OFR2 gives VSn2S3Se3 (space group R3) a calculated bandgap energy of 0.00 eV.